Calculated properties

When the reaction O-H* + Ru(EtCp)(dmpd) → O-Ru(EtCp)* + Hdmpd (Ru(EtCp)(dmpd) = (2,4-dimethylpentadienyl)(ethylcyclopentadienyl)ruthenium) at a full inhibitor layer of butylphosphonic acid (bound by BuPO3H2 + OH* → PC4H10O3* + H2O; 3.4 per nm²) on amorphous SiO2 with 4.1 OH per nm² (1.45 nm² cell) is calculated with optB88-vdW//r2SCAN+rVV10 (remark: not checked against measurements; from a constrained structure, not a true saddle; one patch of a glass that a learned potential made; the slab has a lower form), the transition-state energy (relative to the separated reactants) is 2.34 eV, the activation barrier (from the adsorbed state) is 3.52 eV and the shift of the transition-state energy by the inhibitor (inhibited less uninhibited surface, each at its best site) is 3.17 eV.
We ran r2SCAN+rVV10 on the reaction [C8H17O3P]H* + RuO4 → [C8H17O3P]ORuO2(OH)* at a full inhibitor layer of octylphosphonic acid (bound by OctPO3H2 + NH2* → PC8H18O3* + NH3; 4.3 per nm²) on amorphous Si3N4 with 4.3 NH2 and 4.3 NH per nm² (1.16 nm² cell) (remark: not checked against measurements; its edge-sharing tetrahedra may be unusually reactive; one patch of a glass that a learned potential made; the slab has a lower form) and found that its transition-state energy (relative to the separated reactants) is 0.56 eV, its activation barrier (from the adsorbed state) is 1.03 eV and its reaction energy (from the separated reactants to the adsorbed products) is -1.57 eV.
We ran rev-vdW-DF2//r2SCAN+rVV10 on the reaction Ru(dmpd)2 → C14H21Ru* + H* (by C-H scission; Ru(dmpd)2 = bis(2,4-dimethylpentadienyl)ruthenium) at a full inhibitor layer of butanethiol (bound by BuSH → C4H9S* + ½ H2; 5.7 per nm²), less one molecule per cell, on clean Ru(0001) (supercell area of 1.57 nm²) (remark: not checked against measurements; an unconfirmed saddle) and found that its transition-state energy (relative to the separated reactants) is 2.75 eV, its activation barrier (from the adsorbed state) is 3.32 eV and its shift of the transition-state energy by the inhibitor (inhibited less uninhibited surface, each at its best site) is 5.70 eV.